Computed values

Calculations on V2MoTe6 (C2/m, monoclinic) with HSE06+D3(BJ) (remark: doubtful) yield a DOS near E_F (about ±0.2 eV) of 0.228 states/eV per atom. With HSE06, we obtain for LaRhAsO (P4/nmm) a DOS near E_F (about ±0.2 eV) of 0.388 states/eV per atom. Calculations on TaTi3CN3 (P3m1, trigonal) (in the unit cell of TaW3CN3) with PBEsol yield a DOS near E_F (about ±0.2 eV) of 0.632 states/eV per atom, a degree of spin polarisation around E_F of 23.50 % and a largest local magnetic moment (spin contribution) of 0.214 μB. Calculations on TiCuAl2 (P4/mmm) with WC yield a DOS near E_F (about ±0.2 eV) of 0.471 states/eV per atom and a ⟨v_F⟩ of 4.518 10⁵ m/s.